An O atom (bonded to 3 Al at 1.72 to 1.91 Å; 4.0 Å from the defect's centre; 3.4 Å into the amorphous Al2O3 from the interface at the N face (000-1) of GaN) at interstitial H (charge -1; 5.2 Å into the amorphous Al2O3 from the interface at the Ga face (0001) of GaN) in a stack of Al2O3 on (0001)-oriented GaN was studied in r²SCAN ΔSCF on HSE06 geometries (remark: atoms' shifts narrowly missed their lab check; one small model of the interface; the glass has partly ordered; atoms move off their sites), where its EB − ⟨EB⟩ for O 1s (average taken inside the amorphous Al2O3 without the defect) equals -0.99 eV.

Within HSE, a complex of a Sb-on-Sn substitution and an In-on-Sn substitution in tetragonal rutile SnO2 (charge +1, spin 1/2, about Cs symmetry, nucleus: O with 2 Sn at 2.15 to 2.17 Å and 1 In at 2.28 Å, with the most spin) is found to have a ¹⁷O principal hyperfine coupling constant (smallest in magnitude) of 78.2 MHz, a principal component of A(¹⁷O) with the second-largest magnitude of 79.4 MHz, a ¹⁷O A-tensor eigenvalue of largest magnitude of -314 MHz and a core spin-polarisation contribution to A_iso(¹⁷O) of 113 MHz.

GaAs (F-43m) with 6.25% of the As atoms replaced by Sn (1.4×10²¹ cm⁻³) (periodic neutral impurities, r2SCAN lattice of the undoped host, spin-orbit coupling neglected) was studied in HSE06 on r²SCAN geometries (remark: this method missed its lab check), where its theoretical ΔEg (undoped host, same hole density, jellium background) equals -0.024 eV, its optical band gap widening (undoped host, same hole concentration, jellium background) equals 0.633 eV, its m*h,opt of the undoped host at matched carrier density with jellium compensation equals 0.429 m_0 and its unscreened plasma energy of the undoped host at the same hole concentration with a jellium background equals 2.10 eV.

CH3CH2I* → CH2CH2I* + H* on Mo(110) already carrying 1.8 × 10¹⁴ CH2CHCHCH2/cm² (surface cell area 1.12 nm²) was studied in rev-vdW-DF2 (remark: the layer has a lower arrangement that the search missed; the saddle is mainly another motion than the bond's breaking; further bonds break past the saddle), where its C-H bond length in the transition state (breaking bond) equals 1.12 Å, its transition-state imaginary-mode wavenumber with immobile slab atoms, sign dropped equals 193 cm-1, its net QTAIM charge on the adsorbate in the transition state equals -0.33 e and its ZPE correction to the forward barrier equals -0.04 eV.

Within r²SCAN molecular dynamics, the recoil ejection of CuCl from the surface of initially bare Cu(110), then modified (added Cl: 8.4 per nm²) (kick along the outward normal to the group CuCl as a whole with ligands that it shared with its neighbours, which has 7 Cu-Cu, 1 Cu-Cl and 2 Cl-Cu bonds to the surface and whose Cu lies 1.82 Å below the highest atom, 0.72 nm² cell at 0 K, one trajectory after a recoil of 5.587 eV) is found to have a Δz of CuCl at 141.97 fs of 3.55 Å, a Δz of CuCl at 167.93 fs of 4.00 Å, a Δz of CuCl at 203.66 fs of 4.53 Å and a Δz of CuCl at 243.84 fs of 5.04 Å.

Within ωB97M-V/SMD//B3LYP-D4, the wet-chemical oxidation of the Si-H bond in a SiH(GeH3)2-H cluster representing SiGe by aqueous ClO⁻ (1 M etchant, +3 explicit H2O, multi-step oxidation) (remark: this method missed its lab check; only the oxidant's O transfer was searched, and its Cl transfer may be much faster) is found to have a gas-phase ΔEel part of the activation Gibbs energy at 25 °C of -16.9 kJ mol⁻¹, an implicit solvation contribution to the free energy barrier at 25 °C of 58.8 kJ mol⁻¹, a zero-point energy contribution to the Gibbs free energy of activation at 25 °C of 3.9 kJ mol⁻¹, a thermal correction to ΔH‡ at 25 °C (ZPE not included) of -0.3 kJ mol⁻¹ and a ΔG‡ − ΔH‡ at 25 °C (entropic term, −TΔS‡) of 54.9 kJ mol⁻¹.

Within rev-vdW-DF2//r²SCAN+rVV10, the reaction MgCl* + F* + SiCl4(g) → MgCl2* + SiFCl3(g) at a top Mg atom (originally bonded to 3 O and 3 F) on fluorinated MgO(111), with 13.1 F per nm² (1.22 nm² surface cell) (remark: not checked against measurements; a state may be metastable) is found to have a ΔE_rxn for the ligand-uptake step of 0.41 eV.

Si on Zr's site next to Ta on Zr's site in monoclinic ZrO2 (P21/c) (charge +1, atom: Si with 4 O at 1.64 to 1.71 Å, part of the defect) was studied in HSE06 ΔSCF on r²SCAN geometries (remark: such values missed their lab check; the frozen core may make Si's shifts 10 to 20% too large), where its Si 2p core-level binding energy shift relative to substitutional Si on the Zr site in charge state 0 equals 0.01 eV.

Within r²SCAN, CdS (F-43m) (in shear on (111) along [1-10], other stresses relaxed) is found to have a shear component of the Cauchy stress at an imposed shear strain of 38.5% of 2.12 GPa.

An Au-on-Ga substitution in GaN (charge +1, spin 3/2, about C3v symmetry, nucleus: N with 4 Ga at 1.94 to 1.95 Å, 4.92 Å from the atom with the most spin, mean of 3 alike) was studied in HSE, where its isotropic part of the nitrogen-14 hyperfine tensor equals 0.87 MHz, its axial part b of the ¹⁴N hyperfine interaction (A∥ = a_iso + 2b) equals 0.47 MHz, its quadrupolar coupling constant CQ for nitrogen-14 equals 0.17 MHz, its quadrupole asymmetry parameter equals 0.29, its integrated spin magnetization in the atom's Voronoi volume equals 0.024 electrons and its PAW-sphere s spin population of the atom equals 0.001 electrons.

Within HSE06+D3(BJ), an interstitial O atom close to the interface of amorphous Al2O3 with single-layer MoS2 (0.2 Å into the monolayer MoS2 from interface 1, bonded to 1 S at charge 0, bonded to 1 Al + 1 S at charge -2) (remark: one site in one model; includes a wider rearrangement of the stack; the defect moves or rebonds away from this site; not converged with the cell's size; this method missed its lab check) is found to have a spacing of the (q/q−1) and (q+1/q) charge transition levels, U_eff = ε(q/q−1) − ε(q+1/q), at q = -1 of -0.07 eV.

Within HSE06 on r²SCAN geometries, a Ga atom (bonded to 4 O; 2.78 Å from the defect) at an O vacancy holding one H (charge -1; as H on metal; the missing O was bonded to 2 In and 1 Zn; nearest metals In at 1.8 Å, In at 1.9 Å, Zn at 2.2 Å, Ga at 2.8 Å and Ga at 3.0 Å) in amorphous-phase InGaZnO4 (remark: such values missed their lab check; a learned potential made the glass; the structure isn't a minimum in HSE06; it may ionize in a larger cell; metals trap two of the electrons, and in HSE06 such forms are almost never as stable as charge +1) is found to have a C_Q(⁷¹Ga) of -9.2 MHz.